Calculations on rhombohedral PbAlRh4Zr2 in R-3m with PET-OMAD-S (machine-learned potential) yield a lowest q = 0 optical phonon frequency ν_opt (minus sign if imaginary) of 66.14 cm-1.
With MACE-MPA-0 (machine-learned potential), we obtain for tetragonal Zr2CB in P4/mmm (on the lattice of Zr2CN) an elastic tensor component C44 of 136.4 GPa, a Poisson's ratio ν_H in the Hill approximation of 0.279, a longitudinal wave velocity of the polycrystalline aggregate of 8.725 km/s, a transverse wave speed c_T in a polycrystalline solid of 4.831 km/s and a Debye temperature (elastic) of 689.0 K.
Calculations on tetragonal AlSn2 in I4/mmm with SevenNet-l3i5 (machine-learned potential) yield a cell volume per atom of 24.3 Å^3/atom.
Calculations on tetragonal Ru2HfSc in P4/mmm with DFT (PBEsol) yield a mean density of states in a window of roughly ±0.2 eV centred on E_F of 0.458 states/eV per atom and a mean Fermi velocity ⟨v_F⟩ of 6.062 10⁵ m/s.
With revTPSS, we obtain for hexagonal MoP in P6_3/mmc (started as NiAs type) (remark: doubtful: it includes the strain energy of another functional's geometry) an energy per atom referenced to the WC-type structure of 51.09 meV atom⁻¹.
Calculations on rhombohedral PbSiP2 in R3m with rVV10 (remark: doubtful: the gap is so narrow that the bands may be crossed or inverted) yield a computed smallest direct gap of 0.566 eV.
Calculations on monoclinic MoHfS3 in P2_1/m with hybrid DFT (HSE06) yield a computed band-gap energy of 0.00 eV.
With DFT (PBEsol), we obtain for murashkoite (FeP) (+1.12% shear strain between [010] and [001]) a net magnetization of 0.00 Bohr magnetons per atom.
Calculations on orthorhombic PdLiSi2 in Cmcm with WC yield a mean density of states in a window of roughly ±0.2 eV centred on E_F of 0.415 states/eV per atom.
With DFT (PBE), we obtain for VPtPd12Al12 in R-3 a lattice parameter a of 15.77 angstrom and a c-axis lattice parameter of 5.355 angstrom.
Calculations on rhombohedral AlMg in R-3m with MACE-MPA-0 (machine-learned potential) yield a G_H of 24.02 GPa, a Young's modulus (Voigt–Reuss–Hill average) of 62.82 GPa, an elastic tensor component C11 of 79.22 GPa, an elastic tensor component C12 of 38.94 GPa, an elastic tensor component C13 of 37.82 GPa and an elastic tensor component C33 of 105.6 GPa.
Calculations on Cs2FCl in R-3m with SevenNet-0 (machine-learned potential) yield a bulk modulus B_0 of 17 GPa.